Computed values

## Al3 Cr1 O6 in R3
r²SCAN+U results
shear modulus: 152 GPa
Young's modulus: 379 GPa

## Ba3 In2 O9 W1 in P-3m1
r²SCAN+rVV10 results
shear modulus: 80 GPa
Young's modulus: 203 GPa

## (CH6N3)(C3H2O5N5)·H2O in P-1
r²SCAN+rVV10 results
shear modulus: 8 GPa
Young's modulus: 22 GPa

## uranyl difluoride in R-3m
r2SCAN meta-GGA results
shear modulus: 19 GPa
Young's modulus: 48 GPa

## Ir4 V3 W1 in Cmmm
r2SCAN meta-GGA results
shear modulus: 144 GPa
Young's modulus: 374 GPa

## HoNiAl2 in Cmcm
r2SCAN meta-GGA results
shear modulus: 64.9 GPa
Young's modulus: 160 GPa

## Mn3 Ni2 O8 in C2/m
r²SCAN+U results
shear modulus: 81 GPa
Young's modulus: 207 GPa

## gallium antimonate in I4_1md
r2SCAN meta-GGA results
shear modulus: 109 GPa
Young's modulus: 278 GPa